{"compound": "amorphous Ge15Se85", "method": "r²SCAN with HSE06's shift", "remark": "a learned potential made the glass; this method failed a lab check: Tauc gap, between like materials", "calculated Tauc gap [eV]": 1.54}
{"compound": "a-Y2O3-Al2O3-ZrO2 (36.5 mol% Y2O3 and 22.2 mol% Al2O3, balance ZrO2)", "method": "r²SCAN with HSE06's shift", "remark": "a learned potential made the glass", "calculated Tauc gap [eV]": 5.39, "refractive index at a wavelength of 633 nm": 1.977}
{"compound": "a-Al2O3-Lu2O3-Y2O3 (molar ratio 76:16:8)", "method": "r²SCAN with HSE06's shift", "remark": "a learned potential made the glass", "calculated Tauc gap [eV]": 5.74, "refractive index at a wavelength of 633 nm": 1.743}
{"compound": "amorphous Hf58Ba29Ta13 oxide", "method": "r²SCAN with HSE06's shift", "remark": "a learned potential made the glass", "calculated Tauc gap [eV]": 5.33, "refractive index at a wavelength of 633 nm": 1.963}
{"compound": "a-SiO0.24N1.17", "method": "r²SCAN with HSE06's shift", "remark": "a learned potential made the glass", "calculated Tauc gap [eV]": 4.63, "refractive index at a wavelength of 633 nm": 1.951}
{"compound": "a-Si0.79Al0.21O1.35N0.36", "method": "r²SCAN with HSE06's shift", "remark": "a learned potential made the glass", "calculated Tauc gap [eV]": 5.91, "refractive index at a wavelength of 633 nm": 1.646}
{"compound": "amorphous TiO2/P2O5-doped SiO2 (12 mol% TiO2 and 9.3 mol% P2O5)", "method": "r²SCAN with HSE06's shift", "remark": "a learned potential made the glass", "calculated Tauc gap [eV]": 4.73, "refractive index at a wavelength of 633 nm": 1.540}
{"compound": "amorphous Si70Ca24B6 oxynitride with 16% N", "method": "r²SCAN with HSE06's shift", "remark": "a learned potential made the glass", "calculated Tauc gap [eV]": 5.77, "refractive index at a wavelength of 633 nm": 1.615}
{"compound": "a-Al0.5Si0.5O1.07N0.46", "method": "r²SCAN with HSE06's shift", "remark": "a learned potential made the glass", "calculated Tauc gap [eV]": 5.31, "refractive index at a wavelength of 633 nm": 1.736}
{"compound": "amorphous MgO-doped SiO2 (7 mol% MgO)", "method": "r²SCAN with HSE06's shift", "remark": "a learned potential made the glass", "calculated Tauc gap [eV]": 7.51, "refractive index at a wavelength of 633 nm": 1.468}
{"compound": "amorphous Sc2O3-doped ZrO2 (8.7 mol% Sc2O3)", "method": "r²SCAN with HSE06's shift", "remark": "a learned potential made the glass", "calculated Tauc gap [eV]": 5.05, "refractive index at a wavelength of 633 nm": 2.201}
{"compound": "amorphous MgO-doped SiO2 (6 mol% MgO)", "method": "r²SCAN with HSE06's shift", "remark": "a learned potential made the glass", "calculated Tauc gap [eV]": 7.47, "refractive index at a wavelength of 633 nm": 1.465}
{"compound": "a-Se54As41Ag5", "method": "r²SCAN with HSE06's shift", "remark": "a learned potential made the glass; this method failed a lab check: Tauc gap, between like materials", "calculated Tauc gap [eV]": 1.30}
{"compound": "a-SiO2-Al2O3-Y2O3 (14.4 mol% Al2O3 and 10.6 mol% Y2O3, balance SiO2)", "method": "r²SCAN with HSE06's shift", "remark": "a learned potential made the glass", "calculated Tauc gap [eV]": 6.75, "refractive index at a wavelength of 633 nm": 1.599}
{"compound": "amorphous As27Se73", "method": "r²SCAN with HSE06's shift", "remark": "a learned potential made the glass; this method failed a lab check: Tauc gap, between like materials", "calculated Tauc gap [eV]": 1.56}
{"compound": "amorphous Si81Ca19 oxide", "method": "r²SCAN with HSE06's shift", "remark": "a learned potential made the glass", "calculated Tauc gap [eV]": 7.02, "refractive index at a wavelength of 633 nm": 1.515}
{"compound": "a-Y2O3-TiO2-HfO2-SiO2 (23.3 mol% HfO2, 22.7 mol% Y2O3 and 16 mol% SiO2, balance TiO2)", "method": "r²SCAN with HSE06's shift", "remark": "a learned potential made the glass", "calculated Tauc gap [eV]": 4.51, "refractive index at a wavelength of 633 nm": 2.040}
{"compound": "a-Al2O3-TiO2-HfO2-ZrO2 (29 mol% Al2O3, 21.9 mol% HfO2 and 11.6 mol% ZrO2, balance TiO2)", "method": "r²SCAN with HSE06's shift", "remark": "a learned potential made the glass", "calculated Tauc gap [eV]": 4.29, "refractive index at a wavelength of 633 nm": 2.022}
{"compound": "amorphous Hf58Si30Al12 oxynitride with 24% N", "method": "r²SCAN with HSE06's shift", "remark": "a learned potential made the glass", "calculated Tauc gap [eV]": 4.11, "refractive index at a wavelength of 633 nm": 2.024}
{"compound": "amorphous La58Hf29Y13 oxide", "method": "r²SCAN with HSE06's shift", "remark": "a learned potential made the glass", "calculated Tauc gap [eV]": 5.29, "refractive index at a wavelength of 633 nm": 2.052}
{"compound": "a-Sb44Se27Te24P5", "method": "r²SCAN with HSE06's shift", "remark": "a learned potential made the glass; this method failed a lab check: Tauc gap, between like materials", "calculated Tauc gap [eV]": 0.815}
{"compound": "amorphous Si64Y31Ca5 oxynitride with 58% N", "method": "r²SCAN with HSE06's shift", "remark": "a learned potential made the glass", "calculated Tauc gap [eV]": 4.35, "refractive index at a wavelength of 633 nm": 1.995}
{"compound": "a-SiO2-ZnO-B2O3-Al2O3 (21.1 mol% ZnO, 9.4 mol% B2O3 and 7.6 mol% Al2O3, balance SiO2)", "method": "r²SCAN with HSE06's shift", "remark": "a learned potential made the glass", "calculated Tauc gap [eV]": 5.28, "refractive index at a wavelength of 633 nm": 1.530}
{"compound": "a-La0.49Hf0.3Y0.21O1.1N0.37", "method": "r²SCAN with HSE06's shift", "remark": "a learned potential made the glass", "calculated Tauc gap [eV]": 3.41, "refractive index at a wavelength of 633 nm": 2.233}